Computed values

At the HSE06 ΔSCF on r2SCAN geometries level, a vacancy on the Sb sublattice next to the H interstitial in GaSb (charge +2, atom: Sb with 4 Ga at 2.61 to 2.69 Å, 4.4 Å from the defect) (remark: such values missed their lab check, which had only other elements; one k-point can split like atoms by about 0.3 eV) shows a Sb 3d binding energy shift with respect to the pristine bulk of 0.50 eV.